- suspended 6-cation-layer-thick TiO2 membrane cut parallel to the (112) plane of anatase (I41/amd), surface loading of 1 NH3 for every 29 Å² of each face: one-shot HSE06 on r²SCAN+rVV10 orbitals and geometries (remark: not checked against measurements; sensitive to the arrangement of H) ionisation potential shift relative to the clean slab (measured from the bulk valence band maximum, averaged over the two faces) -1.91 eV
- electron-attachment-induced dissociation of gaseous SiCl2(py) into SiCl(py) and a free Cl⁻ ion, py: pyridine: B2GP-PLYP-D3(BJ)//ωB97X-D3(BJ) (remark: not checked against measurements) E_th (thermochemical, 0 K) 0.68 eV
- Ta in Im-3m, free-standing 0.7 nm thick (110) film, 3 atomic layers: r²SCAN (remark: this method missed its lab check on elements' work functions) work function 4.87 eV
- SiHCl* on NiSi(010) (Ni/Si termination, cell with b < a < c): RPBE//rev-vdW-DF2 (remark: the same calculation in rev-vdW-DF2 missed its lab check) formation energy w.r.t. SiH4(g) + HCl(g) + H2(g) -1.46 eV
- polar o-ZrO2 with 9.38% of the cations replaced by Pb and 4.69% of the O sites left vacant as compensation, all stresses relaxed to zero, one SQS model Zr29Pb3O61, homogeneous (not domain-wall) switching with polar and spacer layers swapped: r²SCAN (remark: the same calculation in r2SCAN+rVV10 missed its lab check; real films switch at far lower fields) E_c,int from the path's maximum slope, forward direction 5.3 MV/cm, homogeneous-switching coercive field from the path's steepest slope, backward 0.8 MV/cm
- aqueous cleavage of the Si-Sb bond of SiH2(OH)-SbH2 (a cluster model of antimony-doped silicon) by HF2⁻, associative pathway, 3 additional explicit waters, etchant concentration 1 mol/L: r²SCAN-D4/SMD//B3LYP-D4 (remark: this method missed its lab check; the vibrations don't confirm a saddle) Gibbs free energy barrier at 25 °C (largest rise from the reactants or any preceding minimum) 46.3 kJ/mol, log10 k (Eyring, per bond, k in s⁻¹, 25 °C, 1 M etchant) 4.7
- diamond cubic Si in Fd-3m, Mg on Si's site, charge -2, no free-carrier scattering, 1e20 defects/cm³, 300 K, relaxation-time approximation: r²SCAN + T-matrix and Boltzmann transport (remark: this method missed its lab check on dopants that give free carriers) phonon frequency at 50% cumulative lattice thermal conductivity 1.7 THz, phonon MFP at 50% thermal conductivity accumulation 1200 nm
- gaseous SiH(OEt)2⁺, singlet, cation of: diethoxohydridosilicon: ωB97X-D3(BJ) zero point energy (ZPE) 4.156 eV